| Formula | Case | Functional | Remark | Harmonic frequency ω [1/cm] |
|---|---|---|---|---|
| amorphous SiO2 with 4.1 OH per nm² | band of the O-H stretch of hydrogen-bonded OH bonded to Si (the lower in wavenumber of 2 such; one mode per cell) at the reacting site after the step (O)2Hf(NEtMe)2* + H2O → (O)2Hf(NEtMe)(OH)* + HNEtMe (earlier: Hf(NEtMe)4 binds at O-H and loses NEtMe as HNEtMe, then the grafted group loses NEtMe as HNEtMe to another O-H), 1.5 nm² cell | PBEsol | such values missed their lab check in r2SCAN+rVV10; one small patch, and a learned potential made the glass; the product may have lower forms | 3084 |